Calculated properties

According to r2SCAN+rVV10, LaScO<sub>3</sub>(100) with a CuZn(110) overlayer (remark: this method failed a lab check: a work of adhesion's change between two substrates) has a work of separation (WoS) of 1.11 J m⁻², an adhesion energy W<sub>ad</sub> (capped at twice the metal's surface energy) of 1.11 J m⁻² and an angle of contact of 108 °.
At the r2SCAN+rVV10 level, Zr(0001) (P6<sub>3</sub>/mmc) deposited on CoGa<sub>3</sub>(111) (P4<sub>2</sub>/mnm) shows a work of interfacial separation of 3.34 J m⁻², a minimum distance across the interface d<sub>min</sub> of 2.76 Å and a ΔΦ (film relative to the substrate) of -0.11 eV.
According to r2SCAN+rVV10, F-43m CdTe(110) on Pnnm CaCl2(110) has a work of interfacial separation of 0.21 J m⁻², a minimum distance across the interface d<sub>min</sub> of 2.76 Å and a dipole potential step across the interface of -0.28 eV.
According to r2SCAN+rVV10, P21/c La2SiO5(100) on Cmcm Ca3VN3(100) has a work of interfacial separation of 1.02 J m⁻², a minimum distance across the interface d<sub>min</sub> of 2.28 Å and a dipole potential step across the interface of -0.50 eV.